Task: estimate the PBEsol result for a neutral sodium vacancy in AgNaSe [P4/nmm, No. 129] (24-atom cell, chemical potentials of the pure elements) (remark: doubtful: it includes the strain energy of another functional's geometry).
Answer: formation energy 2.02 eV

Task: estimate the r²SCAN+D4 result for a neutral aluminum vacancy in wurtzite aluminium arsenide (72-atom simulation cell, Al-rich chemical potentials) (remark: doubtful: it includes the strain energy of another functional's geometry).
Answer: formation energy 4.71 eV

Q: What does SevenNet-l3i5 (machine-learned potential) give for the neutral oxygen self-interstitial in low cristobalite (silicon(IV) oxide) (24-atom simulation cell, O-rich chemical potentials)?
A: The formation energy is 2.08 eV.

Q: What does r2SCAN give for a neutral zirconium antisite on the lead site (site 2 of 2) in lead zirconate titanate 50/50 (Pb$_{2}$ZrTiO$_{6}$) [P4mm, No. 99] (30-atom cell, chemical potentials of the pure elements) (remark: doubtful: it includes the strain energy of another functional's geometry)?
A: The formation energy is -1.60 eV.

Task: estimate the MACE-MPA-0 (machine-learned potential) result for a neutral tungsten antisite on the molybdenum site in MoN$_{2}$W [P$\bar{6}$m2, No. 187] (36-atom cell, chemical potentials of the pure elements).
Answer: formation energy 0.31 eV

Task: estimate the PBE+D3 result for a neutral gallium antisite on the aluminum site in AlGaO$_{3}$ [R3c, No. 161] (40-atom cell, chemical potentials of the pure elements) (remark: doubtful: it includes the strain energy of another functional's geometry).
Answer: formation energy 3.29 eV

Task: estimate the SevenNet-0 (machine-learned potential) result for a neutral titanium antisite on the zirconium site (site 1 of 3) in HfN$_{6}$Ti$_{2}$Zr$_{3}$ [Cm, No. 8] (36-atom cell, chemical potentials of the pure elements).
Answer: formation energy -0.05 eV

Q: What does PBE give for a neutral lithium vacancy in AgCl$_{2}$Li [P3m1, No. 156] (36-atom cell, chemical potentials of the pure elements)?
A: The formation energy is 3.72 eV.

Q: What does LAK give for a neutral S interstitial in WMoS2Se2 [P-6m2] (24-atom cell, from the pure elements) (remark: doubtful: it includes the strain energy of another functional's geometry)?
A: The formation energy is 4.51 eV.

Task: estimate the PBEsol result for a neutral niobium vacancy in CN$_{2}$Nb$_{2}$Zr [I4/mmm, No. 139] (30-atom cell, chemical potentials of the pure elements).
Answer: formation energy 2.04 eV

Q: What does PBEsol give for neutral oxygen at an interstitial site in CNb$_{3}$P$_{2}$ [R32, No. 155] (24-atom cell, chemical potentials of the pure elements)?
A: The formation energy is -2.67 eV.

Task: estimate the SevenNet-0 (machine-learned potential) result for a neutral single vacancy in trigonal elemental selenium [P3$_{2}$21, No. 154] (27-atom cell, chemical potentials of the pure elements) (remark: doubtful: it includes the strain energy of another functional's geometry).
Answer: formation energy 0.18 eV